Computed values

aqueous speciation reaction [Mo(OH)4(H2O)2] + C2H4O2 = [Mo(C2H3O2)(OH)3(H2O)2] + H2O, ligand, in any protonation state: acetate | PBE0-D3(BJ)/SMD//B3LYP-D4 with no outer waters (remark: not checked against measurements, and ωB97M-V/SMD's mean absolute error on binding constants is 9.3 log units) | log K at 25 °C: 5.9
the reaction CH3OH* + Cl* → CH3O* + HCl* on Ru(0001) precovered with 5.9 Cl per nm², 1.02 nm² cell | harmonic transition-state theory on rev-vdW-DF2 (remark: this method missed its lab check on clean surfaces' barriers; the saddle has no imaginary mode on a rigid slab; the barrier may be too low, as DFT didn't follow the whole path; DFT didn't follow the whole path; the saddle is mainly another motion than the bond's breaking) | log₁₀(k1/s⁻¹), forward step, per site with θ = 1 for each adsorbed reactant, T = 200 °C: -4.1 | log₁₀(k1/s⁻¹), forward step, per site with θ = 1 for each adsorbed reactant, T = 300 °C: -1.2 | log₁₀(k1/s⁻¹), forward step, per site with θ = 1 for each adsorbed reactant, T = 400 °C: 0.8 | base-10 logarithm of the per-site reverse rate constant in s⁻¹ at 300 °C and unit coverages: 6.9
CH3CHOH(ads) on Rh(111) precovered with cyclopentadienyl (Cp) groups at 1.9 per nm², cell cross-section 1.57 nm^2 | rev-vdW-DF2 (remark: this method missed its lab check on clean surfaces; the clean surface's cell may differ in width) | change in adsorption energy relative to the clean surface (positive = weaker binding): 0.13 eV
CuAl [C2/m, monoclinic], nearest-neighbor V_Cu–H_i pair, V_Cu(4i) whose nearest neighbor is Al at 2.38 Å, β = 125° | r2SCAN (remark: not checked against measurements) | relative formation energy of H (most stable site = 0) under extreme Cu-rich conditions, at which a native defect forms at no energy cost: 0.32 eV | relative formation energy of H (most stable site = 0) under extreme Al-rich conditions, at which a native defect forms at no energy cost: 0.07 eV | formation energy above that of the most favorable H site, for chemical potentials at the middle of their allowed range: 0.09 eV
hydroxylated β-Ga2O3(010), with 5.8 terminal OH and 5.8 bridging OH per nm², Ga atom (in CH2Ga; bonded to C, and to 3 O of the surface) of the adsorbed product of the step O-GaMe2* → O-Ga(CH2)* + CH4 (earlier: GaMe3 binds at O-H and loses Me as CH4), coverage 0.73 per nm² | HSE06 ΔSCF on r2SCAN+rVV10 geometries (remark: not checked against measurements; the product may have lower forms) | ΔBE(Ga 2p3/2) relative to Ga bonded to 3 C in GaMe3(g): -0.17 eV
amorphous In-Ga mixed oxide with a molar In-to-Ga ratio of 2:1, interstitial H (charge -1) | r2SCAN (remark: not checked against measurements; a learned potential made the glass; with the core hole its sign may differ; some sites aren't minima in HSE06; some sites include a lasting rearrangement of the glass; most sites probably have a lower form) | 1σ scatter of initial-state O 1s core-level binding-energy shifts over 32 sites, each averaged over the O within 4 Å of the defect, with respect to the same atoms in the defect-free structure: 0.10 eV
cleavage of TaBr5* into TaBr4* + Br* on an Al3Ta(110) slab terminated by Al and pre-covered by 3.6 CH3CH(CH2)CH3 per nm², cell cross-section 1.4 nm^2 | r2SCAN+rVV10//rev-vdW-DF2 (remark: the same calculation in rev-vdW-DF2 missed its lab check on clean surfaces' barriers; the layer rearranges into a higher form than its reference, and a lower one may exist) | transition-state energy relative to the adsorbed reactant: 0.47 eV
activated complex through which RhCl(CO)2 and SiF4 exchange ligands in the gas phase to form RhF(CO)2 and SiClF3, step 1 of 2 on the singlet surface | ωB97X-D3(BJ) | magnitude of the imaginary vibrational frequency: 60 cm^-1 | q_Hirshfeld (first reactant fragment): 0.24 e
alpha-Al2O3 [R-3c], S on O's site, charge +4, S relaxed off the site, like an interstitial beside a vacancy | PBEsol (partly with r2SCAN force constants) + T-matrix (remark: not checked against measurements; the defect's scattering is probably a little low; a charged defect's resonance can depend on the cell's size) | frequency of the lowest phonon-scattering resonance, sharp or broad, determined from scattering phase shifts: 3.5 THz
the gas-phase oxidative addition RhCp(CO) + H2S → RhHCp(SH)(CO) | transition-state theory with Eckart tunneling on ωB97M-V//ωB97X-D3(BJ) (remark: this method missed its lab check on rates; in ωB97M-V at 300 °C it's limited by collisions, so only an upper bound; overstated, as the saddle lies below the reactants; may be far slower at low pressure) | log10(k∞/k_coll) at 100 °C: 0.0 | log10(k∞/k_coll) at 200 °C: 0.0 | log10(k∞/k_coll) at 300 °C: 0.0 | log10(k∞/k_coll) at 400 °C: 0.0
the fourth transition state in the aqueous cleavage of the Si-O bond of Si(OH)2F-OSiH3 (a cluster model of SiO2) by water, 4 further explicit waters, in pure water, associative path; at this point: Si-O breaks | ωB97M-V/SMD//B3LYP-D4 | WBI of the Si–O bond to the leaving group: 0.23 | net atomic charge of the silicon centre from intrinsic atomic orbitals: 1.94 e | IAO charge on the leaving O: -0.86 e
low-density amorphous InGaZnO4 (4.75 g/cm³), Ga atom (bonded to 4 O; 3.56 Å from the defect) at interstitial H (charge -1; as a hydroxyl; nearest metals In at 2.5 Å, Zn at 2.7 Å, Zn at 2.7 Å, In at 3.6 Å and Ga at 3.6 Å) | LAK on r2SCAN geometries (remark: such values missed their lab check; a learned potential made the glass; metals trap two of the electrons, and in HSE06 such forms are almost never as stable as charge +1) | nuclear quadrupole coupling constant C_Q of ⁷¹Ga: -10.5 MHz
amorphous SiO2 with 4.1 × 10¹⁴ OH groups/cm², reaction (O)2Al(OiPr)* + H2O → (O)2Al(OH)* + iPrOH (co-reactant's ligand exchange; following O-H* + AlMe2(OiPr) → O-AlMe(OiPr)* + CH4 and then O-H* + O-AlMe(OiPr)* → (O)2Al(OiPr)* + CH4; the grafted Al is bonded to two O, one OH and one Si of the surface), slab area 1.45 nm² per cell | r2SCAN+rVV10 (remark: not checked against measurements; one patch of a glass that a learned potential made) | reaction energy with reactants and products at infinite separation: 0.31 eV | final-state energy with the by-product desorbed, referenced to the isolated reactants (best site found): 0.06 eV | reaction energy ΔE from non-interacting reactants to adsorbed products, desorption not included: -1.56 eV | desorption energy of the gas-phase product: 1.87 eV
Mo2C [Pbcn, orthorhombic], vacancy-assisted osmium migration, substituting for Mo, with an Mo vacancy partner, cell setting a < c < b | r2SCAN (remark: this method missed its lab check) | Q at fixed vacancy concentration: 2.45 eV
the product complex of the gas-phase ligand exchange AlF3 + In(CH3)3 → Al(CH3)F2 + In(CH3)2F, singlet | ωB97X-D3(BJ) | d(Al–F) for the bond broken by the reaction: 1.77 angstrom | Al-F Mayer bond order (bond broken by the reaction): 0.71 | d(In–C) for the bond broken by the reaction: 4.63 angstrom | In-C Mayer bond order (bond broken by the reaction): 0.00 | aluminum–carbon distance for the bond that the reaction forms: 1.93 angstrom | Mayer bond order of the new Al–C bond made by the reaction: 1.11
interstitial O near the interface of amorphous HfO2 on amorphous In2O3, 1.7 Å into the amorphous HfO2 from interface 2, bonded to 2 In + 1 O at charge +2, bonded to 2 Hf + 1 In at charge -2, Fermi level at the VBM of amorphous In2O3, against O2 molecules | HISS (remark: one site in one model; not converged with the cell's size; not checked against measurements) | E_f (q = 0): 1.02 eV